Calculated properties

compound, space group, system, method, remark, net magnetization [μB/atom], lab value
Ba2GaVO6 (barium gallium vanadium oxide), "Fm-3m, #225", -, r²SCAN, -, 0.0, -
Pd-Ni compound PdNi, "R-3m, #166", -, LAK, -, 0.6, -
antiperovskite Mn3PdN, Pm-3m, -, r²SCAN, not the ground state, 2.3, -
CaMnF2I2, "R-3m, #166", -, RPBE, -, 0.8, -
PdRuSi (palladium ruthenium silicide), "P-62m, #189", ε_biax = +2% in the (0001) plane, r²SCAN, -, 0.2, -
Mn-Fe-Pt-Ni compound MnFePtNi, "Pmm2, #25", "under biaxial strain of -1.5% in the (001) plane, other dimensions fixed", LDA, -, 0.0, -
ZnCrMnO4, C2/c, -, r²SCAN, -, 0.0, -
LaAgCrO4 (lanthanum silver chromium oxide), "P4/nmm, #129", -, PBE+U, -, 0.3, -
Ba2FeNbO6 (barium iron niobium oxide), "Amm2, #38", -, PBEsol, -, 0.4, -
TaVMo2Se8 (tantalum vanadium molybdenum selenide), -, two-dimensional crystal, PBE, -, 0.1, -
Sr2CoMnO5 (strontium cobalt manganese oxide), "P4/mmm, #123", -, revPBE, -, 0.7, -
L12 FeNi3, Pm-3m, -, r²SCAN, -, 1.3, "saturation moment per atom = 1.2 μB (Cu3Au type, ordered, approximate)"